DFT results

HSE run on BaBi2B4O10 (space group P21/c, no. 14), (001) face, outermost layer O, subsurface BO3, BiO, BaBi, O, B, 2 B, O, O, 2 O, 2 O, O, O, 2 B, B, O and BaBi2O, from the bulk band edges finished: ionization energy = 6.35 eV
HSE run on monoclinic HfO2 (space group P21/c, no. 14), lithium–yttrium complex (Li_i–Y_Hf) (remark: some electrons of Y_Hf–Li_i(-2) may be the host's own; some electrons of Li_i(-1) may be the host's own) finished: binding energy (positive if they attract) (Y_Hf(-1) + Li_i(-1) → Y_Hf–Li_i(-2)) = -0.07 eV
r2SCAN with HSE06 band edges run on Ba3Ca2Si2N6 (space group C2/c, no. 15), calcium vacancy (V_Ca) finished: emission width at 300 K (electron capture at charge -1) = 0.40 eV
r2SCAN+U run on Ca2CoTeO6 (space group P21/c) finished: nearest neighbours (Te–O) = 1.93 Å, nearest neighbours (Co–O) = 2.09 Å, nearest neighbours (Ca–O) = 2.33 Å